DFT results

PtMo2TiS8 (P3m1), -1% biaxial strain in the (0001) plane; PBE+D3(BJ); DOS within ~0.4 eV of EF: 0.326 states/eV per atom; energy relative to the unstrained structure: 2.455 meV atom⁻¹; average in-plane normal stress (+ tensile, − compressive): -2.177 GPa
GaIn4CuS8 (F-43m), +2% biaxial strain in the (111) plane; r2SCAN; DOS within ~0.4 eV of EF: 0.070 states/eV per atom
LiMn3Fe2O8 (R3m), at 6 GPa; PBEsol; DOS within ~0.4 eV of EF: 0.505 states/eV per atom; spin polarization near the Fermi level: -95.34 %; largest single-site spin moment (m_max): 3.388 μ_B
Ta2TiMoS8 (Pmm2); PBE+D3(BJ); DOS within ~0.4 eV of EF: 0.589 states/eV per atom
ScB7N8 (P-6m2), on the lattice of AlB7N8; r2SCAN+SOC; DOS within ~0.4 eV of EF: 0.064 states/eV per atom
MnNi6S8 (Fm-3m); r2SCAN; DOS within ~0.4 eV of EF: 0.582 states/eV per atom; spin polarization near the Fermi level: -4.82 %; largest single-site spin moment (m_max): 2.969 μ_B
Al6V3Hf3C10 (P-3m1), -0.75% biaxial strain in the (0001) plane; PBEsol; DOS within ~0.4 eV of EF: 0.227 states/eV per atom; energy relative to the unstrained structure: 2.123 meV atom⁻¹; average in-plane normal stress (+ tensile, − compressive): -3.982 GPa
Pb2Mn2Ca (I4/mmm), spins alternating (110) planes; PBE; DOS within ~0.4 eV of EF: 0.712 states/eV per atom; largest single-site spin moment (m_max): 3.703 μ_B; energy relative to the FM-initialized state: -23.26 meV per Mn atom